B3LYP-D4/C-PCM with no outer waters run on aqueous [Ru(C2H4NO2)(OH)(H2O)3]⁺, octahedral, doublet, ligand bound by 1 amine N and 1 carboxyl O; ligand, in any protonation state: glycinate finished: d(Ru–O_carboxyl) = 2.002 Å, Ru–N coordination bond length for the ligand's amine group = 2.071 Å, bond length R(Ru–OH) = 1.930 Å, shortest Ru–O_w bond distance = 2.114 Å, longest Ru–OH2 bond length = 2.161 Å
B3LYP-D4/C-PCM with no outer waters run on [Ru(C₃H₆NO₃)(H₂O)₄]²⁺ complex in water, octahedral, doublet, ligand bound by 1 amine N and 1 carboxyl O, protonated at alcohol O; ligand, in any protonation state: L-serinate finished: d(Ru–O_carboxyl) = 1.969 Å, Ru–N coordination bond length for the ligand's amine group = 2.071 Å, shortest Ru–O_w bond distance = 2.028 Å, longest Ru–OH2 bond length = 2.144 Å
B3LYP-D4/C-PCM with no outer waters run on aqueous [Ru(C4H3O4)(OH)(H2O)4]⁺, octahedral, doublet, ligand bound by 1 carboxyl O, protonated at carboxyl O; ligand, in any protonation state: maleate finished: d(Ru–O_carboxyl) = 2.029 Å, bond length R(Ru–OH) = 1.923 Å, shortest Ru–O_w bond distance = 2.093 Å, longest Ru–OH2 bond length = 2.137 Å
B3LYP-D4/C-PCM with no outer waters run on [Ru(C₂H₄NO₂)(H₂O)₄]²⁺ complex in water, octahedral, doublet, ligand bound by 1 amine N and 1 carboxyl O; ligand, in any protonation state: glycinate finished: d(Ru–O_carboxyl) = 1.966 Å, Ru–N coordination bond length for the ligand's amine group = 2.074 Å, shortest Ru–O_w bond distance = 2.046 Å, longest Ru–OH2 bond length = 2.142 Å